Calculations on BaCa2Pd2 (space group C2/m) with r2SCAN yield a field gradient Vzz (Ba) of -9.06 ×10²¹ V/m², a field gradient's asymmetry (Ba) of 0.81, a quadrupole coupling size (Ba) of 51.7 MHz, a highest NQR line (Ba) of 28.5 MHz, a field gradient Vzz (Ca) of -2.51 ×10²¹ V/m² and a field gradient's asymmetry (Ca) of 0.93.
With r2SCAN+rVV10, we obtain for monoclinic KBa2AcS4 (space group P2/m, no. 10) a field gradient Vzz (K) of -0.55 ×10²¹ V/m², a field gradient's asymmetry (K) of 0.90, a quadrupole coupling size (K) of 0.808 MHz, a highest NQR line (K) of 0.456 MHz, a field gradient Vzz (Ac) of -13.8 ×10²¹ V/m² and a field gradient's asymmetry (Ac) of 0.67.
Calculations on BaPuO3 (space group Pm-3m) with r2SCAN+U yield a field gradient Vzz (Ba) of 0.39 ×10²¹ V/m², a field gradient's asymmetry (Ba) of 0.00, a quadrupole coupling size (Ba) of 2.22 MHz, a highest NQR line (Ba) of 1.11 MHz, a field gradient Vzz (O) of -1.11 ×10²¹ V/m² and a field gradient's asymmetry (O) of 0.87.
With r2SCAN, we obtain for Pd2InGa (space group P63/mmc) a field gradient Vzz (Pd) of -6.97 ×10²¹ V/m², a field gradient's asymmetry (Pd) of 0.00, a quadrupole coupling size (Pd) of 111 MHz, a highest NQR line (Pd) of 33.4 MHz, a field gradient Vzz (In) of 2.85 ×10²¹ V/m² and a field gradient's asymmetry (In) of 0.00.
With r2SCAN, we obtain for rhombohedral YPt4CuAl2 (space group R-3m, no. 166) a field gradient Vzz (Y) of -2.31 ×10²¹ V/m², a field gradient's asymmetry (Y) of 0.00, a field gradient Vzz (Cu) of -0.60 ×10²¹ V/m², a field gradient's asymmetry (Cu) of 0.00, a quadrupole coupling size (Cu) of 3.20 MHz and a highest NQR line (Cu) of 1.60 MHz.
With r2SCAN, we obtain for G-phase Ti6Ni7Al16 a field gradient Vzz (Ti) of 1.85 ×10²¹ V/m², a field gradient's asymmetry (Ti) of 0.00, a quadrupole coupling size (Ti) of 11.0 MHz and a highest NQR line (Ti) of 2.36 MHz.
With r2SCAN+U, we obtain for Sr2FePdO6 (space group R-3) a field gradient Vzz (O) of 13.9 ×10²¹ V/m², a field gradient's asymmetry (O) of 0.03, a quadrupole coupling size (O) of 8.60 MHz and a highest NQR line (O) of 2.58 MHz.
Calculations on monoclinic Li2Pb3Br8 (space group C2/m, no. 12) with r2SCAN+rVV10 yield a field gradient Vzz (Li) of 0.068 ×10²¹ V/m², a field gradient's asymmetry (Li) of 0.52, a quadrupole coupling size (Li) of 0.065 MHz and a highest NQR line (Li) of 0.034 MHz.
Calculations on tetragonal Fe2NiGaN (space group P4/mmm, no. 123) with r2SCAN yield a field gradient Vzz (Fe) of -3.13 ×10²¹ V/m², a field gradient's asymmetry (Fe) of 0.11, a field gradient Vzz (Ni) of 3.37 ×10²¹ V/m², a field gradient's asymmetry (Ni) of 0.00, a quadrupole coupling size (Ni) of 13.2 MHz and a highest NQR line (Ni) of 6.61 MHz.
Calculations on tetragonal tricopper silicide (Cu3Si) (space group I4/mmm, no. 139) with r2SCAN yield a field gradient Vzz (Si) of 0.51 ×10²¹ V/m² and a field gradient's asymmetry (Si) of 0.00.
Calculations on monoclinic BaTeS2O8 (space group C2/m, no. 12) with r2SCAN yield a field gradient Vzz (Ba) of -10.2 ×10²¹ V/m², a field gradient's asymmetry (Ba) of 0.84, a quadrupole coupling size (Ba) of 58.1 MHz, a highest NQR line (Ba) of 32.2 MHz, a field gradient Vzz (Te) of -202 ×10²¹ V/m² and a field gradient's asymmetry (Te) of 0.03.
Calculations on orthorhombic CaZr2N3 (space group Immm, no. 71) with r2SCAN yield a field gradient Vzz (Ca) of 0.72 ×10²¹ V/m², a field gradient's asymmetry (Ca) of 0.92, a quadrupole coupling size (Ca) of 0.711 MHz, a highest NQR line (Ca) of 0.138 MHz, a field gradient Vzz (Zr) of 7.41 ×10²¹ V/m² and a field gradient's asymmetry (Zr) of 0.28.
Calculations on trigonal AgCuSnF6 (space group P-31c, no. 163) with r2SCAN yield a field gradient Vzz (Sn) of 2.96 ×10²¹ V/m², a field gradient's asymmetry (Sn) of 0.00, a field gradient Vzz (F) of 10.2 ×10²¹ V/m² and a field gradient's asymmetry (F) of 0.60.
With r2SCAN, we obtain for Sr2Pt3O8 (space group R-3m) a field gradient Vzz (Sr) of -10.2 ×10²¹ V/m², a field gradient's asymmetry (Sr) of 0.00, a quadrupole coupling size (Sr) of 75.5 MHz and a highest NQR line (Sr) of 12.6 MHz.
Calculations on triclinic C12H25NO5 (space group P1, no. 1) with r2SCAN+rVV10 yield a field gradient Vzz (N) of 1.79 ×10²¹ V/m², a field gradient's asymmetry (N) of 0.21, a quadrupole coupling size (N) of 0.883 MHz and a highest NQR line (N) of 0.709 MHz.
Calculations on monoclinic FrZn2Br5 (space group P21/m, no. 11) with r2SCAN+rVV10 yield a field gradient Vzz (Fr) of 9.90 ×10²¹ V/m² and a field gradient's asymmetry (Fr) of 0.71.